DFT results

[ωB97M-V//PBE0-D3(BJ)] the gas-phase reaction SiH3F → SiH2F + H (remark: not checked against measurements): ΔH_rxn at 298 K = 395.2 kJ mol⁻¹
[PW6B95-D3(BJ)//ωB97X-D3(BJ)] gas-phase ligand exchange Mo(CH2CHCH2)Cp(CO)2 + AlH3 → MoH(CH2CHCH2)(CO)2 + AlH2Cp (remark: not checked against measurements): heat of reaction ΔH at 298 K = 197.3 kJ mol⁻¹
[CCSD(T)//ωB97X-D3(BJ)] gas-phase proton-transfer reaction BF3 + HCl → BClF2 + HF: heat of reaction ΔH at 298 K = 67.1 kJ mol⁻¹
[CCSD(T)//ωB97X-D3(BJ)] homogeneous gas reaction in which TaBr5 and SiH2Cl2 swap ligands to yield TaBr4Cl and SiH2BrCl (remark: not checked against measurements): heat of reaction ΔH at 298 K = 4.1 kJ mol⁻¹
[r2SCAN-D4//PBE0-D3(BJ)] gas-phase reaction Ru(cymene)(chd) → Ru(cyclo[C(CH3)CHCHC(CHCH3)CHCH])(chd) + CH3, chd: 1,3-cyclohexadiene, cymene: p-cymene (remark: not checked against measurements): ΔH_rxn at 298 K = 285.6 kJ mol⁻¹
[CCSD(T)//PBE0-D3(BJ)] gas-phase reaction SiMe3(NEt2) + HF → SiMe2F(NEt2) + CH4: heat of reaction at 298 K (ΔH, negative if exothermic) = -163.1 kJ mol⁻¹
[PBE0-D3(BJ)//ωB97X-D3(BJ)] reaction of SiCl(CH3)3 with Si2H6 to form CH3SiCl(CH3)SiH3 and SiH3CH3 in the gas phase (remark: not checked against measurements): heat of reaction ΔH at 298 K = 14.4 kJ mol⁻¹
[ωB97M(2)//PBE0-D3(BJ)] gas-phase reaction CrO2Cl2 + HF → CrO2FCl + HCl (remark: not checked against measurements): heat of reaction at 298 K (ΔH, negative if exothermic) = 16.1 kJ mol⁻¹